First-principles data

compound & space group & system & theory & result \\
\hline
Li3AgBr4 & I-42m & - & PBEsol+D3(BJ) & electron band mass 0.37 m0 \\
intermetallic GdIr$_{2}$Ga$_{2}$ & No. 139 & uniaxial strain ε = -1% along [001] & MS-B86bl & total magnetic moment per atom 1.44 μ_B/atom \\
ordered RhAsSe$_{0.75}$S$_{0.25}$ & No. 8 & - & r²SCAN & maximum zone-centre phonon frequency ω$_{max}$ of the modelled cell 329.6 1/cm; alloy formation enthalpy from the Pmn21 parent compounds RhAsS and RhAsSe 7.238 meV atom⁻¹ \\
Ta2VC3 & P4/mmm & - & PBEsol & enthalpy of formation -0.59 eV atom⁻¹ \\
Sr$_{2}$Ag$_{2}$AsPO$_{8}$ & No. 38 & uniaxial strain ε = -1% along [010] & PET-MAD-S 1.6 (machine-learned potential) & E$_{strained}$ − E$_{unstrained}$ 0.448 meV atom⁻¹; uniaxial stress (+ tensile, − compressive) -0.947 GPa \\
TlIn4Cl2Br3 & C2/m & - & r²SCAN & maximum zone-centre phonon frequency ω$_{max}$ of the modelled cell 121.6 1/cm \\
GeSO & No. 8 & - & BEEF-vdW & enthalpy of formation -0.78 eV atom⁻¹ \\
orthorhombic Ca1 H4 Pt1 & Immm & - & MS2 & hole effective mass m$_{h}$* harmonically averaged over directions 0.573 m0 \\
ordered PbSn$_{2}$Se$_{2.5}$Te$_{0.5}$ & No. 156 & - & MACE-MPA-0 (machine-learned potential) & bulk modulus 42 GPa \\
InBN$_{2}$ & No. 115 & - & PET-MAD-S 1.6 (machine-learned potential) & isotropic shear modulus μ (Hill approximation) 101.1 GPa; Hill Young's modulus E$_{H}$ 263.2 GPa; C$_{11}$ 384.8 GPa; C$_{12}$ 73.37 GPa; C$_{13}$ 164.9 GPa; C$_{33}$ 445.1 GPa \\
Mg2ZnCdSe4 & I-4 & - & r²SCAN & electron band mass 0.18 m0 \\
intermetallic TiIn$_{6}$ & No. 225 & - & HSE06 & N(E) within ~0.2 eV of E$_{F}$ 0.487 states/eV per atom \\